Computed values

| compound | symmetry | theory | result |
|---|---|---|---|
| OsSrNa₂O₆ | P2₁/c | HSE06 hybrid DFT | calculated Eg 2.1 eV |
| LaCaSi | Pnma | r2SCAN meta-GGA | density of states at the Fermi level 0.28 per eV per atom |
| CaMnSe₂O₈ | I4̄m2 | r2SCAN+U | electron mass m* in the basal (ab) plane 0.55 m₀; conduction-band effective mass along c 0.43 m₀ |
| ordered MgTe₀.₅Se₀.₅ | R3̄m | r2SCAN meta-GGA | CBM effective mass 0.27 m₀ |
| C₁₀H₂₀I₂Si₂ | P1̄ | r2SCAN+rVV10 | ΔHf -0.1 eV per atom |
| ScNiCu2 | I-4m2 | r2SCAN meta-GGA | density of states at the Fermi level 0.40 per eV per atom |
| C₁₁H₁₂O₅S | P1̄ | r2SCAN+rVV10 | avg. Bader charge (C) 0.19 e; avg. Bader charge (H) 0.14 e; avg. Bader charge (O) -1.29 e; avg. Bader charge (S) 2.63 e |
| MnPd10 | C2/m | r2SCAN meta-GGA | site-projected magnetic moment of Mn 4.18 Bohr magnetons |